Calculated properties

## Sc6SeO12 [R-3, no. 148]
r²SCAN results
volume: 10.9 Å³/atom

## Fm-3m Pt(100) on Imma SiB3(110), fit 2
r²SCAN+rVV10 results
remark: this method failed a lab check: work of separation
work of interfacial separation: 4.19 J/m2

## Pm-3m MgPd(100) on I4/mmm Sr4As2O(001)
r²SCAN+rVV10 with HSE06 band edges results
remark: this method failed a lab check: a barrier's change between two metals on one substrate
n-type SBH: 0.382 eV
p-type SBH: 1.37 eV

## KPrS2(0001) (R-3m) on top of Ge(110) (Fd-3m), coincidence cell 2
r²SCAN+rVV10 results
work of interfacial separation: 0.257 J/m2
smallest cross-interface atomic separation: 3.46 Å
interface dipole barrier: -2.31 eV

## Au(100) (Fm-3m) on top of TeO2(101) (P41212)
r²SCAN+rVV10 results
smallest cross-interface atomic separation: 2.36 Å
interface dipole barrier: 0.358 eV

## Rh(100) (Fm-3m) on top of TaN(100) (Fm-3m)
r²SCAN+rVV10 results
work of interfacial separation: 4.44 J/m2
smallest cross-interface atomic separation: 2.29 Å
contact potential difference Φ(Rh) − Φ(TaN): 2.12 eV

## HoHg(100) (Pm-3m) on top of YSe(100) (Fm-3m)
r²SCAN+rVV10 results
work of interfacial separation: 1.46 J/m2
smallest cross-interface atomic separation: 2.87 Å
contact potential difference Φ(HoHg) − Φ(YSe): 0.801 eV

## Zr2N2S(10-10) (P63/mmc)/MoTe2(0001) (P63/mmc), coincidence cell 2
r²SCAN+rVV10 with HSE06 band edges results
hole barrier from Zr2N2S into MoTe2: -0.416 eV
electron barrier from MoTe2 into Zr2N2S: -0.194 eV

## TiAl(110) (P4/mmm)/AgCuS(010) (Cmcm) Schottky contact
r²SCAN+rVV10 with HSE06 band edges results
remark: this method failed a lab check: a barrier's change between two metals on one substrate
n-type SBH: 0.0627 eV
p-type SBH: 1.07 eV

## Pb(100) (Fm-3m) on top of CuCl(110) (F-43m), coincidence cell 2
r²SCAN+rVV10 results
smallest cross-interface atomic separation: 2.70 Å
interface dipole barrier: -0.997 eV

## TiNb3O6(10-11) (R-3)/AlSb(110) (F-43m)
r²SCAN+rVV10 with HSE06 band edges results
hole barrier from TiNb3O6 into AlSb: -0.580 eV
electron barrier from AlSb into TiNb3O6: -0.786 eV

## R-3m KDyS2(0001) on I4/mcm KN3(100)
r²SCAN+rVV10 with HSE06 band edges results
remark: 4f levels left out
hole barrier from KDyS2 into KN3: 1.81 eV
electron barrier from KN3 into KDyS2: -0.553 eV

## Nb5Sb4 [I4/m, no. 87]
r²SCAN results
ΔE_f: -0.37 eV atom⁻¹

## Al(111) (Fm-3m) on top of BiTaO4(100) (Pnna), coincidence cell 2
r²SCAN+rVV10 results
smallest cross-interface atomic separation: 1.78 Å

## Si–Si0.5625Ge0.3125Sn0.125 heterointerface, pseudomorphic on Si0.75Ge0.25(001)
HSE06 + spin-orbit coupling results
electron barrier from Si into Si0.5625Ge0.3125Sn0.125: 0.240 eV
hole barrier from Si into Si0.5625Ge0.3125Sn0.125: -0.630 eV
theoretical energy gap of Si: 0.961 eV
theoretical energy gap of Si0.5625Ge0.3125Sn0.125: 0.572 eV

## Fm-3m Cu(100) on Cmcm InVO4(011)
r²SCAN+rVV10 results
remark: this method failed a lab check: work of separation
work of interfacial separation: 1.31 J/m2